Within DFT (PBEsol), the neutral point defect Va_Sn (next to 6 Ni) in InNi3Sn5 (P6/mmm) (27-atom cell) (remark: doubtful: it relaxed to a cell whose proportions differ from the given one's by over 8%) is found to have a density of states within about 0.4 eV of the Fermi energy of 0.581 states/eV per atom.
Mo substituting for W in WAl5 (P6322) (1 in 6) was studied in HSE06 hybrid DFT, where its density of states within about 0.4 eV of the Fermi energy equals 0.157 states/eV per atom.